First-principles data

| crystal | symmetry | system | functional | max. displacement of host atoms [angstrom] |
|---|---|---|---|---|
| lead zirconate titanate 50/50 (Pb2ZrTiO6) | I4mm | neutral Zr self-interstitial (Zr_i), 30-atom cell | GGA-PBE | 1.187 |